| compound | functional | remark | activation barrier from the adsorbed reactant [eV] |
|---|---|---|---|
| Al(C2H5)3Br* dissociation into Al(C2H5)2Br* and C2H5* on the Al/Sc-terminated Al3Sc(111) surface | optB88-vdW//rev-vdW-DF2 | the same calculation in rev-vdW-DF2 missed its lab check; DFT didn't follow the whole path | 0.38 |